## LiAgSr2As2 (P-4m2, No. 115)
SevenNet-l3i5+D3(BJ) (machine-learned potential) results
energy of mixing ΔE_mix (reference states: LiSrAs and AgSrAs, both in space group P4/nmm): -17.97 meV/atom